Calculated properties

compound & space group & method & result \\
\hline
C$_{26}$H$_{22}$MnN$_{12}$ & P$\bar{1}$ & r2SCAN+rVV10 & m*$_{DOS}$ (electrons) 5.6 m₀; 300 K effective density of conduction-band states N$_C$ 3.3e+20 cm⁻³; spacing of the two lowest conduction bands in the spin channel of the CBM 0.07 eV; spin splitting between the conduction band edges 0.11 eV; valence-band density-of-states effective mass 11 m₀; N$_v$ at room temperature 9e+20 cm⁻³ \\
Au$_2$TeS & Cm & r2SCAN+rVV10 & real part of the dielectric constant at a wavelength of 633 nm 7.3; ε″(633 nm) 20 \\